Compound  Symmetry  Method  Result
LiCuS  P6<sub>3</sub>/mmc  r²SCAN+rVV10 with independent particles and HSE06's gap, at long wavelengths  long-wavelength birefringence in the independent-particle approximation 0.317; index of refraction n(λ → ∞) at the independent-particle level 2.57
ScVO4  P2/c  derived from perturbation theory for the dielectric response (r²SCAN)  highest principal index of refraction 2.55; maximum principal value of the scandium Born effective charge tensor 5.40 e
PdAl<sub>2</sub>S<sub>4</sub>  I4/m  r²SCAN+rVV10  ε(0) 8.6
fluorite-type PtAl2  Fm-3m  r²SCAN+rVV10  magnetic moment 0.00 μB per atom
PdOsAs<sub>2</sub>Se<sub>2</sub>  P2<sub>1</sub>  r²SCAN+rVV10  theoretical density 9.24 g/cc; ΔE vs. competing phases -14 meV atom⁻¹; atomisation energy per atom 4.47 eV atom⁻¹
Cs<sub>2</sub>PbCl<sub>6</sub>  P-3m1  r²SCAN+rVV10  theoretical density 4.12 g/cc; ΔE vs. competing phases 20 meV atom⁻¹; atomisation energy per atom 3.06 eV atom⁻¹
Zn2(HPO3)2·5H2O  P-1  r2SCAN  calculated E<sub>gap</sub> 5.73 eV
Cs<sub>2</sub>PbSe<sub>2</sub>  Ibam  r²SCAN+rVV10  atomic volume 42.4 Å³/atom